Computed values

* Fe3Si2 in R-3m, rhombohedral, -0.75% biaxial strain in the (0001) plane: PBEsol+DMFT highest long-lived on-site d-electron moment in the paramagnetic (PM) phase 0.904 μ_B, max. instantaneous d moment 1.891 μ_B, quasiparticle mass enhancement 2.265
* MnCo2Ni9 in P4/mmm: PBEsol+DMFT highest long-lived on-site d-electron moment in the paramagnetic (PM) phase 3.509 μ_B, max. instantaneous d moment 3.676 μ_B
* TaMoCo8Al2 in P3m1, trigonal: PBEsol+DMFT highest long-lived on-site d-electron moment in the paramagnetic (PM) phase 0.387 μ_B, max. instantaneous d moment 1.789 μ_B, quasiparticle mass enhancement 1.487
* brannerite-type zinc metavanadate, +3% biaxial strain in the (010) plane, other dimensions held: PBEsol+DMFT highest long-lived on-site d-electron moment in the paramagnetic (PM) phase 0.000 μ_B, max. instantaneous d moment 1.468 μ_B
* Ni12AlP3 in P4/mmm, tetragonal, at 12 GPa: PBEsol+DMFT highest long-lived on-site d-electron moment in the paramagnetic (PM) phase 0.084 μ_B, max. instantaneous d moment 1.007 μ_B, quasiparticle mass enhancement 1.382
* BaRuPF in P4/nmm, tetragonal: PBEsol+DMFT highest long-lived on-site d-electron moment in the paramagnetic (PM) phase 0.084 μ_B, max. instantaneous d moment 1.422 μ_B, quasiparticle mass enhancement 1.102
* CaZnTi4O8 in Amm2, orthorhombic: PBEsol+DMFT highest long-lived on-site d-electron moment in the paramagnetic (PM) phase 0.321 μ_B, max. instantaneous d moment 1.379 μ_B, quasiparticle mass enhancement 1.494
* LiSr2RuO6 in I4/m, tetragonal: PBEsol+DMFT highest long-lived on-site d-electron moment in the paramagnetic (PM) phase 0.466 μ_B, max. instantaneous d moment 1.748 μ_B, quasiparticle mass enhancement 1.252
* Pt2Zr2MoWS12 in C2: PBEsol+DMFT highest long-lived on-site d-electron moment in the paramagnetic (PM) phase 2.014 μ_B, max. instantaneous d moment 2.501 μ_B
* HfFeCo4 in F-43m, cubic: PBEsol+DMFT highest long-lived on-site d-electron moment in the paramagnetic (PM) phase 2.526 μ_B, max. instantaneous d moment 2.746 μ_B
* Ta3Cr3C2N4 in P3m1, trigonal: PBEsol+DMFT highest long-lived on-site d-electron moment in the paramagnetic (PM) phase 2.782 μ_B, max. instantaneous d moment 3.032 μ_B
* TiVSn2S8 in P2/m, +2% biaxial strain in the (001) plane: PBEsol+DMFT highest long-lived on-site d-electron moment in the paramagnetic (PM) phase 0.905 μ_B, max. instantaneous d moment 1.868 μ_B, quasiparticle mass enhancement 1.765
* TaCo6Ti5 in Cmmm, orthorhombic, at 10 GPa: PBEsol+DMFT highest long-lived on-site d-electron moment in the paramagnetic (PM) phase 0.401 μ_B, max. instantaneous d moment 1.624 μ_B, quasiparticle mass enhancement 1.524
* VSe (vanadium monoselenide) in P6_3/mmc, hexagonal, +2.4% uniaxial strain along [1-100], other dimensions held: PBEsol+DMFT (remark: not the ground state) highest long-lived on-site d-electron moment in the paramagnetic (PM) phase 2.961 μ_B, max. instantaneous d moment 3.106 μ_B
* MoIr2Co in Cmcm, orthorhombic: PBEsol+DMFT highest long-lived on-site d-electron moment in the paramagnetic (PM) phase 0.276 μ_B, max. instantaneous d moment 1.757 μ_B, quasiparticle mass enhancement 1.249
* MnAgCuAl in F-43m, cubic, +1% biaxial strain in the (001) plane: PBEsol+DMFT highest long-lived on-site d-electron moment in the paramagnetic (PM) phase 3.484 μ_B, max. instantaneous d moment 3.622 μ_B